Simulation summary

trigonal CaLuIO₆ (space group No. 163) by HSE06 -> computed energy gap 4.6 eV
trigonal Sr₂PoBr₂ (space group No. 164) by HSE06 -> computed energy gap 3.3 eV
C4H10N2O (space group P21/c) by HSE06 -> computed energy gap 7.1 eV
Ag2CuF4 (space group I4/mmm) by r2SCAN+U -> computed energy gap 1.4 eV
rhombohedral SrPd(SO₄)₂ (space group No. 148) by HSE06 -> computed energy gap 3.5 eV
Er3Ga2 (space group I4/mcm) by r2SCAN (remark: 4f levels left out) -> computed energy gap 0.0 eV
trigonal Bi₂Se (space group No. 164) by r2SCAN+rVV10 -> computed energy gap 0.0 eV
TiH2Br3 (space group P63/mmc) by HSE06 -> computed energy gap 2.4 eV
ErRu2Ge2 (space group I4/mmm) by r2SCAN (remark: 4f levels left out) -> computed energy gap 0.0 eV
rhombohedral NiClF₂ (space group No. 166) by HSE06 -> computed energy gap 0.0 eV
RbGaAs2O7 (space group P-1) by HSE06 -> computed energy gap 5.0 eV
cubic Ra₂ZnReO₆ (space group No. 225) by HSE06 -> computed energy gap 1.2 eV
orthorhombic Gd₃NbO₄S₃ (space group No. 33) by HSE06 -> computed energy gap 3.4 eV
monoclinic Cd₂InBi₅ (space group No. 8) by r2SCAN+rVV10 -> computed energy gap 0.0 eV
orthorhombic C₁₀H₁₀N₄ (space group No. 18) by HSE06 -> computed energy gap 3.9 eV
RbNdTe4 (space group P4/nbm) by HSE06 (remark: 4f levels left out) -> computed energy gap 0.8 eV
monoclinic C₂H₄N₄O (space group No. 14) by HSE06 -> computed energy gap 5.4 eV
Mg2Cu3Ga4 (space group Fmmm) by r2SCAN -> computed energy gap 0.0 eV
orthorhombic Sc₂Mg₃Zn₂ (space group No. 65) by r2SCAN -> computed energy gap 0.0 eV
monoclinic Na₂NiMnO₄ (space group No. 10) by HSE06 -> computed energy gap 1.8 eV
monoclinic C₈H₈N₂S₂ (space group No. 14) by HSE06 -> computed energy gap 3.1 eV
Li4Cu3Mn(PO4)4 (space group Pm) by r2SCAN+U -> computed energy gap 0.8 eV
Ti11Co4Pt9 (space group P2/m) by r2SCAN -> computed energy gap 0.0 eV
orthorhombic AlCrSe₃ (space group No. 62) by HSE06 -> computed energy gap 1.9 eV
hexagonal ErTmH₂I₄ (space group No. 187) by r2SCAN+rVV10 (remark: 4f levels left out) -> computed energy gap 3.2 eV
tetragonal AgCdFeF₆ (space group No. 102) by HSE06 -> computed energy gap 3.3 eV
Zn9GaAl2 (space group P4/mmm) by r2SCAN -> computed energy gap 0.0 eV
orthorhombic Zn₂(TeO₃)F₂ (space group No. 62) by HSE06 -> computed energy gap 5.4 eV
monoclinic Na₂Mn(NH₂)₄ (space group No. 14) by HSE06 -> computed energy gap 2.9 eV
NH4CsF2 (space group Pnma) by HSE06 -> computed energy gap 7.7 eV
monoclinic K₂CrPu₃O₁₂ (space group No. 12) by HSE06 -> computed energy gap 1.9 eV
tetragonal Pd₇AuP₂ (space group No. 139) by r2SCAN -> computed energy gap 0.0 eV